Calculated properties

Within r²SCAN, a (100) slab of Sc₂Zr intermetallic (C2/m, #12) is found to have a r2SCAN molecular adsorption energy of H₂ of -0.20 eV.
Within r²SCAN, the (112) surface of Y2Ge5 (Pmmn) is found to have a r2SCAN molecular adsorption energy of H₂ of -0.23 eV.
A (001) slab of yttrium platinum germanide (Y₃Pt₄Ge₆) (P2₁/m, #11) was studied in r²SCAN, where its r2SCAN molecular adsorption energy of H₂ equals -0.18 eV.
Within r²SCAN, a (210) slab of calcium copper silicide (CaCu₉Si₂) (I4₁/amd, #141) is found to have a r2SCAN molecular adsorption energy of H₂ of -0.12 eV.
A (001) slab of barium titanium oxide (Ba₂Ti₅O₉) (P4/mmm, #123) was studied in r²SCAN, where its r2SCAN molecular adsorption energy of H₂ equals -0.09 eV.
A (110) slab of lithium titanium oxide (Li₂Ti₆O₁₃) (C2/m, #12) was studied in r²SCAN, where its r2SCAN molecular adsorption energy of H₂ equals -0.11 eV.
inverse perovskite Sc₃InN (100) was studied in r²SCAN, where its r2SCAN molecular adsorption energy of H₂ equals -0.35 eV.
The (100) surface of NaAlO2 (Pna21) was studied in r²SCAN, where its r2SCAN molecular adsorption energy of H₂ equals -0.12 eV.
Within r²SCAN, a (012) slab of calcium niobium oxide (CaNb₂O₆) (P2₁/c, #14) is found to have a r2SCAN molecular adsorption energy of H₂ of -0.11 eV.
B1 ScN (100) was studied in r²SCAN, where its r2SCAN molecular adsorption energy of H₂ equals -0.07 eV.
scheelite-type NaNdW₂O₈ (112) (I-4, #82) was studied in r²SCAN, where its r2SCAN molecular adsorption energy of H₂ equals -0.18 eV.
The (10-11) surface of La2Rh2Zn15 (R-3m) was studied in r²SCAN, where its r2SCAN molecular adsorption energy of H₂ equals -0.12 eV.
The (111) surface of Zr3Cu3O (Fd-3m) was studied in r²SCAN, where its r2SCAN molecular adsorption energy of H₂ equals -0.49 eV.
Within r²SCAN, a (310) slab of titanium tantalum nitride (Ti₄TaN₄) (I4/m, #87) is found to have a r2SCAN molecular adsorption energy of H₂ of -0.43 eV.
The (111) surface of A15 Ta3Au (Pm-3n) was studied in r²SCAN, where its r2SCAN molecular adsorption energy of H₂ equals -0.53 eV.
A (001) slab of lithium calcium zinc phosphide (Li₂Ca₃Zn₂P₄) (C2/m, #12) was studied in r²SCAN, where its r2SCAN molecular adsorption energy of H₂ equals -0.08 eV.
Within r²SCAN, LaMn₂PN (112) (Cmcm, #63) is found to have a r2SCAN molecular adsorption energy of H₂ of -0.11 eV.
Within r²SCAN, the (01-12) surface of Mg2AlCr3S8 (R-3m) is found to have a r2SCAN molecular adsorption energy of H₂ of -0.20 eV.
The (0001) surface of delafossite CuAlO2 (R-3m) was studied in r²SCAN, where its r2SCAN molecular adsorption energy of H₂ equals -0.94 eV.
Within r²SCAN, a (101) slab of barium cobalt oxide (Ba₂CoO₄) (Pnma, #62) is found to have a r2SCAN molecular adsorption energy of H₂ of -0.10 eV.
A (100) slab of YAP (YAlO₃) was studied in r²SCAN, where its r2SCAN molecular adsorption energy of H₂ equals -0.17 eV.
Within r²SCAN, a (110) slab of güggenite (Cu₂MgO₃) is found to have a r2SCAN molecular adsorption energy of H₂ of -0.11 eV.
Within r²SCAN, CsCl-type YIn (110) is found to have a r2SCAN molecular adsorption energy of H₂ of -0.22 eV.
Within r²SCAN, a (100) slab of yttrium indium oxide (Y₃InO) (Pm-3m, #221) is found to have a r2SCAN molecular adsorption energy of H₂ of -0.32 eV.
The (112) surface of MgZnSe2 (P-4m2) was studied in r²SCAN, where its r2SCAN molecular adsorption energy of H₂ equals -0.12 eV.
Within r²SCAN, a (100) slab of scandium bismuth oxide (Sc₂BiO) (P4/nmm, #129) is found to have a r2SCAN molecular adsorption energy of H₂ of -0.47 eV.
Within r²SCAN, a (20-21) slab of ScZr₃ intermetallic (P6₃/mmc, #194) is found to have a r2SCAN molecular adsorption energy of H₂ of -0.19 eV.
A (10-14) slab of lanthanum tin arsenide (La₂SnAs) (R-3m, #166) was studied in r²SCAN, where its r2SCAN molecular adsorption energy of H₂ equals -0.11 eV.
The (110) surface of ZrB12 (Fm-3m) was studied in r²SCAN, where its r2SCAN molecular adsorption energy of H₂ equals -0.47 eV.
The (010) surface of TbRhH3 (Cmcm) was studied in r²SCAN, where its r2SCAN molecular adsorption energy of H₂ equals -0.16 eV.
A (010) slab of copper iridium oxide (CuIrO₄) (Cmmm, #65) was studied in r²SCAN, where its r2SCAN molecular adsorption energy of H₂ equals -0.07 eV.
A (100) slab of magnesium hafnium nitride (MgHf₃N₄) (Pm-3m, #221) was studied in r²SCAN, where its r2SCAN molecular adsorption energy of H₂ equals -0.13 eV.